Crystal & Space group & Functional & Remark & Formation enthalpy [eV atom⁻¹] \\
\hline
LiPd$_{2}$Sb & Fm$\bar{3}$m & RPA@r2SCAN & - & -0.64 \\
Ni4InGa5 & Cm & PET-OMat-S (machine-learned potential) & - & -0.35 \\
Cu$_{2}$Pd$_{2}$In$_{3}$Sn & Pmm2 & DFT (LDA) & doubtful: it includes the strain energy of another functional's geometry & -0.17 \\
C$_{10}$H$_{6}$As$_{4}$Te$_{4}$ & Fmmm & DFT (LDA) & doubtful: it includes the strain energy of another functional's geometry & 0.49 \\